Formula	Symmetry	Case	Theory	Remark	Result
an adlayer of Cp on Ru(10-11)	-	0.93 nm² cell	rev-vdW-DF2	a forced packing, past saturation	WF at 4.3 per nm² 3.72 eV; average net Bader charge on each adsorbate at 4.3 nm^-2 -0.54 e
OH adlayer on Al-terminated Al₃Ti(110)	-	1.4 nm² cell	rev-vdW-DF2	-	WF at 0.7 per nm² 4.11 eV; average net Bader charge on each adsorbate at 0.7 nm^-2 -0.96 e
Al adatom on free-standing graphene with a hexavacancy (one six-membered ring missing) whose 6 rim atoms are replaced by O	-	where it lands, in a periodic sheet of 66 atoms	r²SCAN+rVV10	-	work function Φ from the vacuum level on the atom's side 3.20 eV
CH₃C(ads) on tetragonal MoSi₂(112), Si termination	-	1.24 nm² cell	rev-vdW-DF2	the surface itself rearranges	WF at 4.8 per nm² 3.86 eV; average net Bader charge on each adsorbate at 4.8 nm^-2 -1.69 e; WF at 5.6 per nm² 3.90 eV; average net Bader charge on each adsorbate at 5.6 nm^-2 -1.70 e; WF at 6.5 per nm² 3.93 eV; average net Bader charge on each adsorbate at 6.5 nm^-2 -1.72 e
initially bare cubic TaN(100), after replacing 7.8 N per nm² by O	-	0.77 nm² cell	RPBE//r²SCAN+rVV10	a rebuilt layer, which a real surface needn't reach; the starting surface has a lower form	WF 5.03 eV; change in work function from the unmodified surface 2.09 eV
clean molybdenum (110) surface	-	inhibitor layer of p-toluidine (bound by toluidine → C7H8N* + ½ H2), 1.54 nm² cell, 0.7 molecules per nm²	r²SCAN+rVV10	-	electron work function 3.80 eV
initially clean RuAl(110) after adsorption of 4.0 Cl atoms per nm²	-	1.00 nm² cell	rev-vdW-DF2//r²SCAN+rVV10	r2SCAN+rVV10 missed its lab check on level shifts; r2SCAN+rVV10's magnetism here may be an artefact	WF 5.09 eV; change in work function from the unmodified surface 0.16 eV
NiSi	Pnma	free-standing 1.79 nm thick (100) film, 28 atomic layers, both faces Si-terminated and cut 0.87 Å above the next Ni layer	r2SCAN meta-GGA	this method missed its lab check on elements' work functions	work function Φ 4.93 eV